Calculated properties

| Formula | Symmetry | System | Theory | WF [eV] |
|---|---|---|---|---|
| (0 0 1)-oriented Pd3Ag2Sn surface | #10 | 20.8 Å slab | PBEsol | 4.8 |